Compound & Case & Theory & Remark & Electron affinity [eV] \\
\hline
CaH4ZnO4 & sheet, +1% biaxial strain in its plane & rev-vdW-DF2 & - & 1.07 \\
AlGa5Se6 & sheet & HSE06@PBE & doubtful & 3.53 \\
antimony trioxide & atomically thin sheet & r²SCAN & - & 1.97 \\
ordered CdS0.5Se0.5 & atomically thin sheet & HSE06@PBE & doubtful & 4.47 \\
antimony trisulfide & atomically thin sheet, under an in-plane biaxial strain of +2.25% & HSE06@PBE & - & 4.07 \\
W2Se3S & sheet, +0.5% biaxial strain in its plane & r²SCAN+rVV10 & doubtful & 3.97 \\
ordered Sb2Se1.5Te1.5 & atomically thin sheet & GGA-PBEsol & - & 4.92 \\
VFeI6 & atomically thin sheet & GGA-PBEsol & doubtful & 5.03 \\
SnAsSe3 & atomically thin sheet, +4.8% in-plane uniaxial strain perpendicular to the shortest lattice vector & HSE03 & doubtful: the k-points may have missed a band edge, or a crossing of bands & 4.46 \\
SnPtS2Se2 & atomically thin sheet & r²SCAN & - & 4.82 \\
ScAsSe2Te & atomically thin sheet, fixed ScSbSe2Te cell & GGA-PBE & doubtful & 4.79 \\
hafnium oxide & atomically thin sheet & WC & - & 3.39 \\
MoS2 & sheet, on the lattice of MoSe2 & DFT-LDA & - & 4.84 \\
InTe & sheet & SCAN & - & 3.75 \\
Bi2SeTe2 & atomically thin sheet, +1% in-plane uniaxial strain perpendicular to the shortest lattice vector & r²SCAN & doubtful & 4.92 \\
ordered In0.5Ga0.5Te & atomically thin sheet & HSE06@PBE & doubtful & 3.59 \\
gallium selenide & atomically thin sheet, +1% uniaxial strain along the shortest lattice vector & DFT-LDA & - & 3.85 \\
ScGe2SbS5 & sheet, +2% biaxial strain in its plane & GGA-PBE & doubtful & 5.68 \\
antimony selenide & atomically thin sheet & PBEsol+D3 & - & 4.36 \\
ordered W0.5Mo0.5Se2 & atomically thin sheet & DFT-LDA & - & 3.90 \\
SnSSe & sheet, +1.5% uniaxial strain in its plane, at right angles to a shortest lattice vector, other dimensions held & PBEsol+D3(BJ) & doubtful & 5.58 \\
Hf2ZrTiN4Br4 & sheet, +1.5% biaxial strain in its plane & DFT-LDA & doubtful & 5.41 \\
ordered W0.5Mo0.5O3 & atomically thin sheet & GGA-PBE & doubtful & 6.88 \\
BiSbSeTe2 & atomically thin sheet, under an in-plane biaxial strain of +1% & HSE06@PBE & doubtful & 4.10 \\
Ga3SbTe6 & atomically thin sheet & HSE & doubtful & 4.48 \\
Zn2PBr & atomically thin sheet & PW91+SOC & doubtful & 3.97 \\
GeTe & sheet & GGA-PBE & - & 3.37 \\
SnZnSe2 & atomically thin sheet, fixed SnZnS2 cell & PBEsol+D3(BJ) & doubtful & 3.89 \\
SnGeS2 & sheet & MS2 & - & 3.88 \\
Sb4S3SeTe2 & atomically thin sheet, +1% uniaxial strain along the shortest lattice vector & SCAN & doubtful & 4.58 \\
molybdenum ditelluride & atomically thin sheet, under an in-plane biaxial strain of +1% & rev-vdW-DF2 & - & 4.09 \\
ordered Hf0.75Ti0.25Se2 & atomically thin sheet, +0.5% in-plane uniaxial strain perpendicular to the shortest lattice vector & GGA-PBE & - & 5.23 \\